With HSE06+D3(BJ), we obtain for Ta on the Nb site (Ta_{Nb}) in Nb2WMoSe8 (P-6m2, #187) (sublattice concentration 1/6) a density of states within about 0.4 eV of the Fermi level of 0.319 states/eV per atom. Calculations on Ta3Pd (Pm-3n) with MS-PBEl yield a density of states within about 0.4 eV of the Fermi level of 0.990 states/eV per atom. With MS-B86bl, we obtain for neutral B in an interstitial position (B_{i}) in Y6PdIn2 (P-62m, #189) (27-atom supercell) a density of states within about 0.4 eV of the Fermi level of 1.183 states/eV per atom. With PBEsol, we obtain for the neutral Ti vacancy (V_{Ti}) in Ag2CuTiS4 (I-42m, #121) (40-atom supercell) (remark: doubtful: the average over energy may be far from the value at the Fermi level itself, and can even change the other way) a density of states within about 0.4 eV of the Fermi level of 0.562 states/eV per atom. With PBEsol, we obtain for Sc on the Nb site (Sc_{Nb}) (7-fold site) in Nb5Te4 (I4/m, #87) (sublattice concentration 1/15) a density of states within about 0.4 eV of the Fermi level of 0.594 states/eV per atom. With HSE06, we obtain for Mg on the Zn site (Mg_{Zn}) (site 2 of 3) in Ca6Zn5Ga (C2/m, #12) (sublattice concentration 1/15) a density of states within about 0.4 eV of the Fermi level of 0.512 states/eV per atom. With r2SCAN, we obtain for the neutral Mg vacancy (V_{Mg}) in Mg2Ni3B (R-3m, #166) (24-atom supercell) a density of states within about 0.4 eV of the Fermi level of 0.516 states/eV per atom. Calculations on a neutral C self-interstitial (C_{i}) in Ti2NbCN2 (I4/mmm, #139) (30-atom supercell) with r2SCAN yield a density of states within about 0.4 eV of the Fermi level of 0.342 states/eV per atom. With WC, we obtain for CaCu2O3 (Pmmn) a density of states within about 0.4 eV of the Fermi level of 0.283 states/eV per atom. Calculations on Co on the Ir site (Co_{Ir}) in MnFeIrAl (R3m, #160) (sublattice concentration 1/8) with r2SCAN (remark: doubtful: the cell isn't fully relaxed) yield a density of states within about 0.4 eV of the Fermi level of 0.639 states/eV per atom, a spin polarisation near the Fermi level of -24.72 %, a net spin moment of the cell of 17.68 μB and a largest spin moment on one atom of 3.654 μB. Calculations on Hf substituting for Zr (15-fold site) in Zr5Ge3 (P63/mcm) (1 in 20) with PBEsol yield a density of states within about 0.4 eV of the Fermi level of 0.536 states/eV per atom. Calculations on Zr3Co4Si4 (Immm, #71) with PBEsol yield a density of states within about 0.4 eV of the Fermi level of 0.699 states/eV per atom. With SCAN+rVV10, we obtain for Bi on the Si site (Bi_{Si}) in Mg2Pd3Si (R-3m, #166) (sublattice concentration 1/4) a density of states within about 0.4 eV of the Fermi level of 0.276 states/eV per atom. Calculations on Pt5NiP (P4/mmm) with HSE06 (remark: not the ground state; doubtful) yield a density of states within about 0.4 eV of the Fermi level of 0.607 states/eV per atom. With r2SCAN, we obtain for the neutral Ta vacancy (V_{Ta}) (site 2 of 7) in Ta13W3 (Amm2, #38) (32-atom supercell) a density of states within about 0.4 eV of the Fermi level of 1.042 states/eV per atom. Calculations on Sc6AsP2Sb3 (C2/m, #12) with r2SCAN+SOC yield a density of states within about 0.4 eV of the Fermi level of 0.198 states/eV per atom and an energy of mixing from Sc2AsSb and Sc2PSb in the R-3m structure of 1.732 meV/atom.